Simulation summary

According to HSE, Cr_{i} diffusion in 4H-silicon carbide (path: the lowest for long-range travel within one plane, charge 0) (remark: a change of spin could lower the barrier; the supercell may bias an open shell's anisotropy; a doubtful electronic state; not checked against measurements) has a slope of the migration barrier with tensile biaxial strain in the (001) plane of 9 meV/%, a slope of the migration barrier with tensile strain under uniaxial stress along [100] (minimum over orientations) of -26 meV/% and a slope of the migration barrier with tensile strain under uniaxial stress along [100] (maximum over orientations) of 53 meV/%.
At the HSE level, Cr migration by the interstitial mechanism in wurtzite AlN in P63mc (path: the lowest for long-range travel within one plane, charge +3) (remark: a rival form or path lies close; the supercell may bias an open shell's anisotropy; not checked against measurements) shows a slope of the migration barrier with tensile biaxial strain in the (001) plane of -39 meV/%, a slope of the migration barrier with tensile strain under uniaxial stress along [100] (minimum over orientations) of -95 meV/% and a slope of the migration barrier with tensile strain under uniaxial stress along [100] (maximum over orientations) of 30 meV/%.
According to r²SCAN, Cu_{i} diffusion in monoclinic hafnium oxide (path: the lowest for long-range travel, charge +2) (remark: a rival form or path lies close; the supercell may bias an open shell's anisotropy; not checked against measurements) has a slope of the migration barrier with tensile biaxial strain in the (001) plane of -18 meV/% and a slope of the migration barrier with tensile strain under uniaxial stress along [100] of 40 meV/%.